First-principles data

At the r²SCAN-L level, PbSn2Te3 in P6322 (remark: doubtful: the cell and its end members may not have kept one structure) shows a ΔE_mix vs. P63/mmc PbTe and P63/mmc SnTe of 4.570 meV/atom.